DFT results

compound & system & functional & remark & ΔE_rxn (vs. free molecule + empty glass, negative = favourable) [eV] \\
\hline
Si30B8O72 glass (a borosilicate with cation ratio B:Si = 4:15) & reaction B-O + H2O → B-OH + H-O of one molecule with one B-O bond, attack on B with 3 O ligands, at one bond of length 1.37 Å selected for a low TS, leaving O attached to 1 B and 1 Si at 124° relative to the bond & r2SCAN on r2SCAN+rVV10 geometries & the same calculation in r2SCAN+rVV10 missed its lab check on reaction energies; the glass is a bond-switching model & -0.49 \\